{"formula": "low quartz (silicon dioxide)", "case": "sulfur substitutional on oxygen (S_O), μ_tot(q = +1) = 1 μB, μ_tot(q = 0) = 0 μB", "xc": "HISS + one-dimensional multiphonon theory with HSE06 coupling", "remark": "such values missed their lab check badly, and real capture can be far faster", "hole-capture cross section of the 0 charge state at room temperature, direct multiphonon process [cm²]": 2.2e-18}
{"formula": "zinc blende Si0.5Ge0.5", "sg": "No. 216", "case": "vacancy–fluorine defect pair (V_Si–F_i), atomically ordered alloy, net magnetization 0 μB/cell (q = +1), 1 μB/cell (q = 0)", "xc": "HSE06 + one-dimensional multiphonon theory", "remark": "the same atoms are lower as another defect; the carrier changes its orbital on the way; such values missed their lab check badly, and real capture can be far faster", "hole-capture cross section of the 0 charge state at room temperature, direct multiphonon process [cm²]": 6.3e-15, "hole-capture cross section of the 0 charge state at 150 K, direct multiphonon process [cm²]": 3e-15, "hole-capture cross section of the 0 charge state at 450 K, direct multiphonon process [cm²]": 7.3e-15, "hole capture coefficient C_p at room temperature by direct multiphonon capture, initial charge state 0 [cm³/s]": 1.1e-07, "thermal activation energy of σ_p near 300 K, hole capture by the defect in charge state 0 [eV]": 0.02}
{"formula": "β-gallium(III) oxide", "case": "tellurium substitutional on oxygen (Te_O), 3-fold Ga-coordinated O site, mean distance 1.91 Å, total magnetic moment 0 μB for q = +6 and 1 μB for q = +5, metastable configuration for q = +6", "xc": "HISS + one-dimensional multiphonon theory with HSE06 coupling", "remark": "it has rearranged away from the named sites; the same atoms are lower as another defect; one charge is never the lowest (negative U); an unsure charge correction; from an extrapolated curve; other routes probably dominate; such values missed their lab check badly, and real capture can be far faster", "electron-capture cross section of the +6 charge state at room temperature, direct multiphonon process [cm²]": 4.1e-17}
{"formula": "α-aluminum oxide", "case": "iridium interstitial (Ir_i), μ_tot(q = +2) = 1 μB, μ_tot(q = +1) = 0 μB", "xc": "r2SCAN + one-dimensional multiphonon theory with HSE06 coupling", "remark": "other routes probably dominate; depends on where the coupling is taken; such values missed their lab check badly, and real capture can be far faster", "electron-capture cross section of the +2 charge state at room temperature, direct multiphonon process [cm²]": 2e-17}